Mg3HgSe4 [Pmm2, orthorhombic] by PBEsol → lowest zone-centre optic mode frequency (negative when imaginary) 29.19 cm^-1
TiNb3C3 [R3m, rhombohedral] by r²SCAN → V/N 12.3 Å³ per atom
ScMnRuGe2 [I-4m2, tetragonal] by PBEsol → E_form -0.49 eV/atom
ZrHfS3Se [Cm] by SCAN+rVV10 → computed bandgap 0.88 eV